rev-vdW-DF2 predicts that CH* → C* + H* on C-precovered Rh(211) (5.6 C atoms/nm²) (1.07 nm² cell) (remark: the layer has a lower arrangement that the search missed; the surface itself rearranges; counts from the reactant's rearranged layer) has a C-H distance in the transition state (breaking bond) of 1.59 Å, a magnitude of the transition state's imaginary frequency (rigid slab) of 860 cm-1, a net Bader charge on the adsorbate in the transition state of -0.33 e and a zero-point correction to the forward barrier of -0.13 eV.